Simulation summary

## GaAl7N8 [Cm], Mg on Al's site, an ordered alloy, on the 2a site with 4 N neighbours at a mean 1.90 Å
DD-RSH-CAM results
distance from the Mg atom to its nearest neighbour, N (charge +1): 1.96 Å
displacement of the Mg atom from the lattice site (charge +1): 0.11 Å